Computed values

At the r2SCAN+rVV10 level, manganese-doped ZrO2 in the polar Pca2_1 phase, Mn on 6.25% of cation sites with compensating V_O on 3.12% of O sites (zero external stress, random alloy modelled by one Zr30Mn2O62 SQS) shows an average Born effective charge of Mn of 2.45 e, an average Born effective charge of Zr of 5.33 e and an average Born effective charge of O of -2.66 e.
At the r2SCAN+rVV10 level, Mn-doped tetragonal (P42/nmc) Hf0.5Zr0.5O2 with Mn on 3.12% of cation sites and compensating vacancies on 1.56% of O sites (zero external stress, random alloy modelled by one Zr16Hf15MnO63 SQS) shows an average Born effective charge of Mn of 2.53 e, an average Born effective charge of Hf of 5.28 e, an average Born effective charge of Zr of 5.39 e and an average Born effective charge of O of -2.67 e.
At the r2SCAN+rVV10 level, Mn-doped m-ZrO2 (P21/c), 9.38 cat% Mn, with 4.69% compensating O vacancies (zero external stress, random alloy modelled by one Zr29Mn3O61 SQS) shows an average Born effective charge of Mn of 2.42 e, an average Born effective charge of Zr of 5.22 e and an average Born effective charge of O of -2.60 e.